Computed values

r2SCAN on HSE06 geometries predicts that H_i-N_O in monoclinic zirconia (space group P21/c, #14) (charge -1, spin 1/2, on the O site with 3 Zr at a mean 2.09 Å, about C1 symmetry, nucleus: Zr with 7 O at 2.03 to 2.30 Å, 3.97 Å from the atom with the most spin) (remark: hardly checked against measurements for such a metal; this charge is never the stable one; the orbital term is left out, and may be large; the isotropic part lacks core polarization; in a test radical the isotropic part was over 25% off the all-electron value) has a b(⁹¹Zr) (axial hf coupling, A∥ = a + 2b) of 1.01 MHz.
PBEsol on HSE06 geometries gives a N_i center in HZO (space group Pc, #7) (polar orthorhombic phase, Hf and Zr in alternate (001) planes, charge 0, spin 1/2, about C1 symmetry, nucleus: Zr with 7 O at 2.03 to 2.27 Å, 4.58 Å from the atom with the most spin) (remark: the isotropic part lacks core polarization) a b(⁹¹Zr) (axial hf coupling, A∥ = a + 2b) of -0.84 MHz.